Q: What does r2SCAN on HSE06 geometries give for a complex of a Hf dopant on an In site and an In-site vacancy in GaInO4Zn in P2/m (Ga and Zn ordered in rows, charge -1, spin 1/2, on the In site with 6 O at a mean 2.19 Å and the In site with 6 O at a mean 2.19 Å, about C1 symmetry, nucleus: In with 6 O at 2.09 to 2.27 Å, 2.23 Å from the atom with the most spin) (remark: the isotropic part lacks core polarization)?
A: The Fermi contact hyperfine parameter a of ¹¹⁵In is -78.1 MHz and the anisotropic ¹¹⁵In hyperfine interaction constant b (A∥ = a + 2b) is -2.40 MHz.

Q: What does r2SCAN+rVV10 give for w-ZnO ((0001) film, biaxial in-plane strain of +1%) (remark: not checked against measurements)?
A: The longitudinal wave velocity along the c axis at constant electric displacement is 6.30 km s⁻¹.

Q: What does r2SCAN-D4/SMD//B3LYP-D4 give for the aqueous cleavage of the Hf-O bond of Hf(OH)3-OHf(OH)3 (a cluster model of HfO2) by H2SO4 (3 further explicit waters, etchant at 1 mol/L, its parts already together, a path on which the metal first binds the new group) (remark: this method missed its lab check; the change with temperature is unreliable; the metal has fewer neighbors than in many solids, so may react far more easily than its film; the metal may hold too few waters; ωB97M-V's barriers on metals are below measured ones; forms with a further bridge, which can be much lower, were left out)?
A: The log10(k_Eyring/s⁻¹) per bond at 80 °C with 1 mol/L pre-associated etchant is 5.1 and the log10(k_Eyring/s⁻¹) per bond at 160 °C with 1 mol/L pre-associated etchant is 6.6.

Task: estimate the r2SCAN+rVV10//rev-vdW-DF2 result for the reaction Zn(iPr-amd)* → Zn* + iPr-amd* on Co(0001) (iPr-amd: N,N'-diisopropylacetamidinate) (remark: this method puts whole depositions too far uphill).
Answer: reaction energy for separately adsorbed reactants and products -0.08 eV

Q: What does HSE06 on r2SCAN geometries give for an O atom (bonded to 1 Ga and 2 Zn; to 1 Ga and 3 Zn without the defect; 3.17 Å from the defect) at an O vacancy holding two H (charge 0; as two H on metals; the missing O was bonded to 1 Ga and 3 Zn; nearest metals Zn at 1.6 Å, Ga at 1.9 Å, Zn at 1.9 Å, Zn at 3.0 Å and Zn at 3.2 Å) in amorphous Ga-Zn-O with Ga:Zn = 1:2 (remark: such values missed their lab check; a learned potential made the glass)?
A: The ¹⁷O C_Q is 3.23 MHz.

Q: What does transition-state theory on r2SCAN+rVV10 (no better than guessing on published processes) give for the initial uptake of (tert-butylimido)tris(dimethylamido)tantalum with no inhibitor on bare W(110) versus amorphous Si3N4 with 4.3 NH2 and 4.3 NH per nm² (precursor at 10 Pa) (remark: this method missed its lab check on sticking probabilities; first steps on ideal surfaces, not a film's selectivity; one patch of a glass that a learned potential made; the slab has a lower form; this approach missed its lab check on selectivity; uptake on W(110) may be too high)?
A: The log10[uptake rate on W(110) / uptake rate on Si3N4] at 150 °C is 1.1, the log10[uptake rate on W(110) / uptake rate on Si3N4] at 250 °C is 2.5 and the log10[uptake rate on W(110) / uptake rate on Si3N4] at 350 °C is 3.4.

Task: estimate the harmonic transition-state theory on RPBE//rev-vdW-DF2 result for the dissociation of adsorbed SiBr into adsorbed Br and Si on Mo(321) (remark: the saddle is mainly another motion than the bond's breaking).
Answer: log10 of the forward rate constant in s⁻¹ at 200 °C 8.5, log10 of the forward rate constant in s⁻¹ at 300 °C 9.2, log10 of the forward rate constant in s⁻¹ at 400 °C 9.7 and log₁₀(k_−1/s⁻¹), reverse step, per site with θ = 1 for each reacting adsorbate, T = 300 °C -7.5

Q: What does r2SCAN+rVV10 give for an O atom (in CO; bonded to C) of reacted COS (split into CO (on Ru) and S (on Ru)) on Ru(0001)-(2×2) with 0.25 ML of O in hcp sites (adsorption density 0.99 nm⁻²) (remark: other products may be lower)?
A: The length of the O–C bond is 1.15 Å and the height above the topmost non-hydrogen atom of the adsorbate-free surface is 1.9 Å.

Task: estimate the optB86b-vdW on r2SCAN geometries result for a Pt dopant on an Al site in Al2Cu in I4/mcm (remark: not checked against measurements).
Answer: defect formation energy of dissolved Pt, chemical potentials fixed by bulk Pt and bulk Al -0.71 eV

Q: What does B3LYP-D4/C-PCM give for the second transition state in the aqueous cleavage of the Si-H bond of Si(GeH3)2F-H (a cluster model of SiGe) by water (3 further explicit waters, in pure water, associative path; at this point: Si-H breaks and H transfer)?
A: The internuclear distance of the scissile Si–H bond to the leaving group is 1.764 Å and the magnitude of the imaginary vibrational frequency is 989 cm^-1.

Task: estimate the HSE06 on r2SCAN+rVV10 geometries result for B3-type AlN with cation-site occupancies of 25% Zn and 25% Ti (unstressed, disorder represented by a single Al24Zn12Ti12N48 quasirandom cell) (remark: this method missed its lab check).
Answer: calculated energy band gap (counting any defect levels) 2.02 eV

Q: What does HSE06 on r2SCAN+rVV10 geometries give for layered hexagonal GaN doped with 33.3 cat% Y, held flat (epitaxially strained to the (0001) plane of the wurtzite phase at -1% biaxial strain, single Ga32Y16N48 SQS) (remark: this method missed its lab check)?
A: The calculated energy band gap (counting any defect levels) is 2.69 eV.

Q: What does HSE06//r2SCAN+rVV10 give for the reaction HF(g) → HF(surface, split or whole) on NH2/NH-bearing a-Si3N4 + 3.4 HF(ads)/nm² in a rearranged geometry (1.16 nm^2 surface supercell) (remark: not checked against measurements; a rebuilt layer, which a real surface needn't reach; its edge-sharing tetrahedra may be unusually reactive; one patch of a glass that a learned potential made)?
A: The integral reaction energy at this coverage, averaged from zero coverage is -1.86 eV and the mean ΔE_rxn from 1.7 nm⁻² up to this coverage is -1.26 eV.

Task: estimate the harmonic transition-state theory on rev-vdW-DF2 result for the reaction Mo(NH2)* → Mo(NH)* + H* on Mo/N-terminated β-Mo2N(001) (remark: this method missed its lab check on barriers; the program warned about an electronic state).
Answer: log₁₀(k_−1/s⁻¹), reverse step, per site with θ = 1 for each reacting adsorbate, T = 300 °C 2.3

Task: estimate the r2SCAN+rVV10 result for the reaction Si-N + NH3 → Si-NH2 + H-N of one molecule with one Si-N bond in Si4O5N2 glass (at one 1.84 Å bond picked for a low transition state and for a low product, with the attacked Si bonded to 3 O and 1 N, and the leaving N to 3 Si at angles of 110° and 142° to the bond, in the product) (remark: a learned potential made the glass; the molecule falls apart with no barrier).
Answer: Bader charge on the attacked Si atom 3.23 e, Bader effective charge of the departing N atom -2.08 e, AIM charge on the nitrogen atom from the reactant molecule -1.66 e and atoms-in-molecules (AIM) net charge of the transferred hydrogen 0.51 e

Q: What does r2SCAN+rVV10 give for Zn-Si co-doped wurtzite AlN with 16.7% Zn and 16.7% Si on the cation sites ((0001) film, in-plane biaxial strain -2%, a single quasi-random Al32Zn8Si8N48 configuration) (remark: not checked against measurements)?
A: The lattice constant a is 3.036 Å and the cell length c is 5.052 Å.

Q: What does B3LYP-D4/C-PCM give for the aqueous cleavage of the Si-O bond of Si(OH)3-OH by NH2OH (by its O) (3 further explicit waters, etchant at 1 mol/L, associative path) (remark: this method missed its lab check)?
A: The G(top) − G(bottom) at 25 °C for the two points that set the ωB97M-V barrier is 79.8 kJ/mol.

Task: estimate the rev-vdW-DF2 result for In_Sn in free-standing puckered monolayer SnSe (remark: such values missed their lab check).
Answer: transition level (1+/1-) above Ev 0.29 eV, transition level (1+/1-) below Ec 0.72 eV and ε(+1/-1) vs. vacuum -4.24 eV

Q: What does r2SCAN ΔSCF on r2SCAN+rVV10 geometries give for a Cl atom (bonded to Si of the surface) of reacted HCl (split into Cl (on Si) and H (on Si)) on bare Si(100), with buckled dimers (p(2×2)) (coverage 0.85 per nm²) (remark: other products may be lower)?
A: The Cl 2p3/2 core-electron binding energy (CEBE) from the adsorbate-free substrate's vacuum level on a scale anchored to one measured line is 204.01 eV.

Q: What does r2SCAN+rVV10 give for rock salt-type Al0.83Sc0.17N:Y (2.08% of cations) (unstressed, disorder represented by a single Al39Sc8YN48 quasirandom cell) (remark: this method missed its lab check)?
A: The energy relative to the wurtzite phase is 223.1 meV per formula unit.

Q: What does r2SCAN+rVV10 give for the 180° domain wall on (21-30) in wurtzite Al0.750Ga0.250N (an IDB* with a kink every 2½ cells, whose step moves those kinks, one random arrangement of 216 sites)?
A: The mean Al bond length inside a domain is 1.891 Å, the mean Ga bond length inside a domain is 1.942 Å, the d_mean(Al) at the domain wall is 1.884 Å and the d_mean(Ga) at the domain wall is 1.935 Å.

Task: estimate the transition-state theory on ωB97M-V//r2SCAN+rVV10 result for the reaction O-H* + MoOCl4 → O-MoOCl3* + HCl on a-Ta2O5 with a surface OH coverage of 4.7 per nm² (lateral cell area 1.27 nm², under 10 Pa of gas) (remark: not checked against measurements; one patch of a glass that a learned potential made; other bonds change too; the slab has a lower form).
Answer: Arrhenius activation energy for desorption of the gaseous product at 250 °C 0.35 eV and log10 of the desorption rate constant of the gaseous product in s⁻¹ at 250 °C 11.6

Q: What does PBEsol on r2SCAN+rVV10 geometries give for a free-standing (101) film of 5 cation layers cut from tetragonal (P42/nmc) HfO2 (indexed on a 3.6 × 3.6 × 5.2 Å cell, with 1 × (O replaced by 2 F) on each face per 45 Å² cell) (remark: not checked against measurements; it may have no barrier to the lower form; only metastable)?
A: The surface energy γ (mean of both faces, relative to the crystal and free HF and H2O at 0 K) is 0.39 J m-2, the relative energy (references: monoclinic P21/c bulk, free HF and free H2O, 0 K) is 242.2 meV per cation, the oxygen-to-fluorine substitution energy of the bare film per O replaced by 2 F (reactant HF, byproduct H2O, negative if favorable) is -2.391 eV and the absolute electrostatic potential energy difference between the vacuum regions on either side of the slab is 0.00 eV.

Task: estimate the r2SCAN+rVV10 result for Cr (single atom) / free-standing pristine 1L 1T-PtS2 (at the saddle point for penetration through the sheet).
Answer: vertical distance from the sheet midplane 0.00 Å, Bader partial charge of chromium 1.29 e, Hirshfeld magnetic moment of Cr 2.16 μ_B, total magnetic moment 2 μ_B, shortest chromium–sulfur distance 2.19 Å and shortest chromium–platinum distance 2.19 Å